GFN1-xTB (tight binding) gives trigonal InBi₄Te₇ [#164] a Voigt–Reuss–Hill shear modulus of 19.53 GPa, an E_VRH of 53.93 GPa, a C11 of 105.7 GPa, a C12 of 42.70 GPa, a C13 of 73.18 GPa and a C33 of 99.47 GPa.
EAM (force field) predicts that triclinic Ti₁₃Ni₂ [#2] has a bulk modulus K of 113 GPa.